Computed values

compound & space group & method & a-axis lattice constant [Å] \\
\hline
Be4FeSi & No. 216 & DFT (r2SCAN) & 5.810 \\